Calculated properties

DFT (r2SCAN) run on SnInZnSc (Pmmm) finished: real part of the relative permittivity at 633 nm = -14, imaginary dielectric function ε_2(633 nm) = 26
DFT (r2SCAN) run on Ag4Mg6La (P-6m2) finished: real part of the relative permittivity at 633 nm = -13, imaginary dielectric function ε_2(633 nm) = 11
r2SCAN+rVV10 run on Sr3Au4Bi2 (C2/m) finished: real part of the relative permittivity at 633 nm = 11, imaginary dielectric function ε_2(633 nm) = 19
DFT (r2SCAN) run on Ga16Mg13 (I-43m) finished: real part of the relative permittivity at 633 nm = -39, imaginary dielectric function ε_2(633 nm) = 36
DFT (r2SCAN) run on CrMn2SbN (P4/mmm) finished: real part of the relative permittivity at 633 nm = 8.0, imaginary dielectric function ε_2(633 nm) = 23
DFT (r2SCAN) run on Sc4CSe2 (Cmmm) finished: real part of the relative permittivity at 633 nm = 1.7, imaginary dielectric function ε_2(633 nm) = 7.5
DFT (r2SCAN) run on Al2Ag3Yb (Cmmm) finished: real part of the relative permittivity at 633 nm = -5.0, imaginary dielectric function ε_2(633 nm) = 11
DFT (r2SCAN) run on Al3Zn4AgBa2 (P-4m2) finished: real part of the relative permittivity at 633 nm = -4.8, imaginary dielectric function ε_2(633 nm) = 18
r2SCAN+rVV10 run on SrBa2SbN (P4/mmm) finished: real part of the relative permittivity at 633 nm = 9.6, imaginary dielectric function ε_2(633 nm) = 5.0
DFT (r2SCAN) run on HfAgGa (P-6m2) finished: real part of the relative permittivity at 633 nm = 3.3, imaginary dielectric function ε_2(633 nm) = 19
DFT (r2SCAN) run on Pt3La2GeSi4 (P-4m2) finished: real part of the relative permittivity at 633 nm = 1.2, imaginary dielectric function ε_2(633 nm) = 20
DFT (r2SCAN) run on Al4Mn5Ti (P4/mmm) finished: real part of the relative permittivity at 633 nm = 1.2, imaginary dielectric function ε_2(633 nm) = 19
DFT (r2SCAN) run on Li5Au6Sn (Immm) finished: real part of the relative permittivity at 633 nm = -20, imaginary dielectric function ε_2(633 nm) = 20
DFT (r2SCAN) run on SnPdRh2 (I4/mmm) finished: real part of the relative permittivity at 633 nm = -9.0, imaginary dielectric function ε_2(633 nm) = 24
DFT (r2SCAN) run on Zr5Si2Bi (I4/mcm) finished: real part of the relative permittivity at 633 nm = 4.8, imaginary dielectric function ε_2(633 nm) = 16
DFT (r2SCAN) run on Bi2RhMg8 (C2/m) finished: real part of the relative permittivity at 633 nm = 0.35, imaginary dielectric function ε_2(633 nm) = 24
DFT (r2SCAN) run on PdRu6P4 (P-6m2) finished: real part of the relative permittivity at 633 nm = 4.0, imaginary dielectric function ε_2(633 nm) = 24
DFT (r2SCAN) run on Ga3Zr4Ge (Pmm2) finished: real part of the relative permittivity at 633 nm = 5.4, imaginary dielectric function ε_2(633 nm) = 17
DFT (r2SCAN) run on Ga3Rh4Mg (Pmmm) finished: real part of the relative permittivity at 633 nm = 2.9, imaginary dielectric function ε_2(633 nm) = 18
DFT (r2SCAN) run on MoVB2 (Amm2) finished: real part of the relative permittivity at 633 nm = -0.70, imaginary dielectric function ε_2(633 nm) = 21
DFT (r2SCAN) run on AlZn2Mg2 (P4/mbm) finished: real part of the relative permittivity at 633 nm = -26, imaginary dielectric function ε_2(633 nm) = 15
DFT (r2SCAN) run on Tl2Hg2Ba (P42/mnm) finished: real part of the relative permittivity at 633 nm = -7.9, imaginary dielectric function ε_2(633 nm) = 25
r2SCAN+rVV10 run on TiLa3Sb5 (P63/mcm) finished: real part of the relative permittivity at 633 nm = 5.5, imaginary dielectric function ε_2(633 nm) = 19
DFT (r2SCAN) run on U2N2Se (P-3m1) finished: real part of the relative permittivity at 633 nm = 5.4, imaginary dielectric function ε_2(633 nm) = 6.7
DFT (r2SCAN) run on Ru3HfB (Pm-3m) finished: real part of the relative permittivity at 633 nm = 15, imaginary dielectric function ε_2(633 nm) = 12
DFT (r2SCAN) run on HfIr3Ga2 (P4/mmm) finished: real part of the relative permittivity at 633 nm = 10, imaginary dielectric function ε_2(633 nm) = 18
DFT (r2SCAN) run on CuMg3Sr (Pm-3m) finished: real part of the relative permittivity at 633 nm = -4.4, imaginary dielectric function ε_2(633 nm) = 24
DFT (r2SCAN) run on Zn3Ag5 (Cmmm) finished: real part of the relative permittivity at 633 nm = -15, imaginary dielectric function ε_2(633 nm) = 5.5
DFT (r2SCAN) run on ZnPt6La2P (Pmmn) finished: real part of the relative permittivity at 633 nm = 1.2, imaginary dielectric function ε_2(633 nm) = 19
DFT (r2SCAN) run on ZnAg2Sr4 (R-3m) finished: real part of the relative permittivity at 633 nm = -7.1, imaginary dielectric function ε_2(633 nm) = 4.6
DFT (r2SCAN) run on ZnAg2Pd5 (I4/mmm) finished: real part of the relative permittivity at 633 nm = -9.5, imaginary dielectric function ε_2(633 nm) = 17
DFT (r2SCAN) run on Ta2S (Pbcm) finished: real part of the relative permittivity at 633 nm = 7.2, imaginary dielectric function ε_2(633 nm) = 25